At the r²SCAN level, a Ge-for-In substitution (Ge_In) in Al3InAs4 (space group #215) (ordered alloy) shows a N_unpaired (q = +1) of 0.0 and a N_unpaired (q = 0) of 1.

At the r2SCAN+rVV10 level, a Fe interstitial defect (Fe_i) in trigonal tellurium (remark: a lower state may be missing) shows a N_unpaired (q = +2) of 4, a N_unpaired (q = +1) of 3, a N_unpaired (q = 0) of 2, a m_loc(Fe), q = +2, PAW-sphere projection of 3.17 μ_B, a m_loc(Fe), q = +1, PAW-sphere projection of 2.86 μ_B and a m_loc(Fe), q = 0, PAW-sphere projection of 2.52 μ_B.

At the r²SCAN level, an Ag-for-In substitution (Ag_In) in Al3InP4 (space group #215) (ordered alloy) (remark: the spin is unsure) shows a N_unpaired (q = -1) of 1 and a N_unpaired (q = -2) of 0.0.

At the r²SCAN level, a N-for-O substitution (N_O) in Y3Al5O12 garnet (remark: the spin is unsure) shows a N_unpaired (q = +3) of 2.

According to r²SCAN, a Fe-for-Zr substitution (Fe_Zr) in zirconium(IV) oxide (space group #137) has a N_unpaired (q = +1) of 3, a N_unpaired (q = 0) of 4, a N_unpaired (q = -1) of 5, a N_unpaired (q = -2) of 4, a m_loc(Fe), q = +1, PAW-sphere projection of 2.62 μ_B and a m_loc(Fe), q = 0, PAW-sphere projection of 3.40 μ_B.

At the r²SCAN level, interstitial Ru in rutile MgF2 (space group P42/mnm) (remark: the spin is unsure; a lower state may be missing) shows a N_unpaired (q = +4) of 2, a N_unpaired (q = +3) of 1, a N_unpaired (q = +2) of 0.0, a N_unpaired (q = +1) of 1, a N_unpaired (q = 0) of 2 and a N_unpaired (q = -1) of 1.

According to r²SCAN, Pb on Al's site in InAl7N8 (space group Cm) (an ordered alloy, on the 2a site with 4 N neighbours at a mean 1.91 Å) has a N_unpaired (q = +1) of 0.0, a N_unpaired (q = 0) of 1, a N_unpaired (q = -1) of 0.0 and a m_loc(Pb), q = 0, PAW-sphere projection of 0.14 μ_B.

At the r²SCAN level, a Bi-for-Se substitution (Bi_Se) in Zn4SeS3 (space group #215) (ordered alloy) (remark: the spin is unsure) shows a N_unpaired (q = +5) of 0.0, a N_unpaired (q = +3) of 0.0, a N_unpaired (q = +1) of 2, a N_unpaired (q = 0) of 1 and a N_unpaired (q = -1) of 0.0.

At the r2SCAN+rVV10 level, an Au-for-Cd substitution (Au_Cd) in cadmoselite (cadmium(II) selenide) shows a N_unpaired (q = 0) of 1 and a N_unpaired (q = -1) of 0.0.

According to r2SCAN+rVV10, a Pt interstitial defect (Pt_i) in γ-indium(II) selenide (space group #160) (remark: a lower state may be missing; the spin is unsure) has a N_unpaired (q = +1) of 1, a N_unpaired (q = 0) of 0.0 and a m_loc(Pt), q = +1, PAW-sphere projection of 0.14 μ_B.

At the r2SCAN+rVV10 level, a Ni-for-Ga substitution (Ni_Ga) in AlGaSb2 (space group #115) (ordered alloy) shows a N_unpaired (q = 0) of 3, a N_unpaired (q = -1) of 2, a N_unpaired (q = -2) of 1, a m_loc(Ni), q = 0, PAW-sphere projection of 1.10 μ_B, a m_loc(Ni), q = -1, PAW-sphere projection of 1.00 μ_B and a m_loc(Ni), q = -2, PAW-sphere projection of 0.63 μ_B.

According to r2SCAN+rVV10, a Pd-for-In substitution (Pd_In) in AlIn3As4 (space group #215) (ordered alloy) (remark: the spin is unsure) has a N_unpaired (q = 0) of 1.